At the r2SCAN level, the LaScCu2Si2(10-12) surface (P-3m1, #164) (Si-terminated, with Cu beneath) shows a workfunction of 3.6 eV.
According to r²SCAN+rVV10, the BaSr2O(111) surface (Fd-3m, #227) (O-terminated, with 3 Sr beneath) has a workfunction of 3.0 eV.
According to r2SCAN, the cubic Laves phase CaPt2(110) surface (Pt-terminated, with CaPt beneath) has a workfunction of 4.5 eV.
At the r2SCAN level, the La4AlSi3(001) surface (Pmm2, #25) (La-terminated, with Al beneath) shows a workfunction of 2.3 eV.
According to r2SCAN, the Sr2Ca3Ag2(100) surface (C2/m, #12) (terminated by a half layer of Ca, with Ca and SrAg beneath) has a workfunction of 2.8 eV.
At the r2SCAN level, the (100) surface of Pd7Se2 (P21/c) (ending in Pd over Pd and Se) shows a workfunction of 4.8 eV.
At the r2SCAN level, the MoRu7(10-11) surface (P-6m2, #187) (MoRu-terminated, with 2 Ru beneath) shows a workfunction of 4.4 eV.
According to r2SCAN, the Ta5Mn(001) surface (P4/mmm, #123) (terminated by a half layer of Mn, with Ta beneath) has a workfunction of 4.0 eV.
According to r2SCAN, the Na2In(001) surface (C222_1, #20) (Na-terminated, with Na and In beneath) has a workfunction of 2.7 eV.
At the r2SCAN level, the (310) surface of Ga-1212 (Sr2PrCu2GaO7) (Cu-terminated, with Sr beneath) shows a workfunction of 3.6 eV.
According to r2SCAN, the (110) surface of L12 Fe3Ga (Pm-3m) (ending in half a plane of Fe over FeGa) has a workfunction of 4.1 eV.
At the r²SCAN+rVV10 level, the La5Al4Br4(105) surface (I4/mcm, #140) (Br-terminated, with Br (out of AlBr), La (out of La3Al2), La, AlBr, Br, La2Al2 (out of La3Al2), Br, La, AlBr, Al (out of AlBr), La and La3Al2 beneath) shows a workfunction of 3.3 eV.
At the r2SCAN level, the ordered TiGe1.5Si0.5(100) surface (Pmma, #51) (Ti2Ge3Si-terminated, with Ti2Ge3Si beneath) shows a workfunction of 4.4 eV.
At the r2SCAN level, the antiperovskite Co3ZnC(111) surface (C-terminated, with Co3Zn beneath) shows a workfunction of 5.4 eV.
At the r2SCAN level, the (001) surface of Ti5Mn4Fe (P4/mmm) (ending in Ti over Mn, Ti and Fe) shows a workfunction of 3.6 eV.
At the r2SCAN level, the (105) surface of TaNb4C5 (Immm) (ending in TaNb4C5 over TaNb4C5) shows a workfunction of 3.6 eV.
According to r2SCAN, the Zr10Si7(0001) surface (P-31m, #162) (Zr3Si3-terminated, with Zr2Si beneath) has a workfunction of 3.7 eV.
At the r2SCAN level, the SrCu2Ge2(103) surface (I4/mmm, #139) (Cu-terminated, with Ge beneath) shows a workfunction of 3.6 eV.
According to r2SCAN, the PrRuSn(100) surface (Pnma, #62) (Pr-terminated, with Ru beneath) has a workfunction of 2.6 eV.
At the r2SCAN level, the UNiGa(11-21) surface (P-62m, #189) (Ga-terminated, with Ni beneath) shows a workfunction of 3.8 eV.
According to r2SCAN, the MnSn(10-11) surface (P6/mmm, #191) (Sn-terminated, with MnSn beneath) has a workfunction of 4.5 eV.
At the r2SCAN level, the HfP2(001) surface (Pnma, #62) (P-terminated, with Hf beneath) shows a workfunction of 4.0 eV.
According to r2SCAN, the (10-11) surface of Ca2Ni7 (R-3m) (ending in Ca over Ni, Ca and Ni) has a workfunction of 2.9 eV.
According to r2SCAN, the ThCo(110) surface (Cmcm, #63) (Th-terminated, with Co beneath) has a workfunction of 2.6 eV.